Within HSE06 (partly with r²SCAN force constants) + T-matrix and Boltzmann transport, Ir on a lattice site in diamond (carbon) (q = -1, defect density 1×10²⁰ cm⁻³, without phonon-carrier scattering) (remark: the same calculation in r2SCAN missed its lab check on dopants that give free carriers; from a small supercell, whose images affect the defect strongly; the force constants are rough) is found to have an average phonon-defect relaxation rate 1/τ at 4 THz, mass mismatch only of 28 ns⁻¹, an average phonon-defect relaxation rate 1/τ at 6 THz, mass mismatch only of 1500 ns⁻¹, an average phonon-defect relaxation rate 1/τ at 8 THz, mass mismatch only of 240 ns⁻¹, an average phonon-defect relaxation rate 1/τ at 12 THz, mass mismatch only of 76 ns⁻¹, an average phonon-defect relaxation rate 1/τ at 16 THz, mass mismatch only of 55 ns⁻¹ and an average phonon-defect relaxation rate 1/τ at 24 THz, mass mismatch only of 75 ns⁻¹. Within PBEsol (partly with r²SCAN force constants) + T-matrix and Boltzmann transport, substitutional Ni on the In site in ZB indium(III) phosphide (defect charge -1, spin moment 2 μ_B, concentration 1·10²⁰ cm⁻³, neglecting scattering by free electrons and holes) (remark: the same calculation in r2SCAN missed its lab check on dopants that give free carriers; leaves out scattering by the defect's spin or reorientation; from a small supercell, whose images affect the defect strongly; sensitive to a small gap between the defect's levels) is found to have an average phonon-defect relaxation rate 1/τ at 0.5 THz, mass mismatch only of 0.014 ns⁻¹, an average phonon-defect relaxation rate 1/τ at 1 THz, mass mismatch only of 0.29 ns⁻¹, an average phonon-defect relaxation rate 1/τ at 1.5 THz, mass mismatch only of 2.7 ns⁻¹, an average phonon-defect relaxation rate 1/τ at 2 THz, mass mismatch only of 19 ns⁻¹ and an average phonon-defect relaxation rate 1/τ at 3 THz, mass mismatch only of 27 ns⁻¹.